Calculated properties

Mo2Ta5 (100) (I4/mmm, no. 139), 6.4-Å-thick slab by r2SCAN+SOC -> workfunction 3.89 eV
AlPt8 (100) (I4/mmm, no. 139), 16.5-Å-thick slab by SG4 -> workfunction 5.07 eV
Y2InN (Cmcm), (110) surface, 10.3 Å film by LDA -> workfunction 2.45 eV
V2CS (11-20) (R-3m, no. 166), 9.1-Å-thick slab by HSE06 -> workfunction 4.21 eV
ZnAg2Ca3 (100) (Cmmm, no. 65), 7.7-Å-thick slab by HSE06 -> workfunction 2.81 eV
InPdMg3 (100) (C2/m, no. 12), 10.2-Å-thick slab by SCAN+rVV10 -> workfunction 3.63 eV
InNiLi2 (110) (F-43m, no. 216), 10.8-Å-thick slab by WC -> workfunction 3.84 eV
Sn4FeMn (100) (I422, no. 97), 9.7-Å-thick slab by r2SCAN (remark: doubtful) -> workfunction 4.38 eV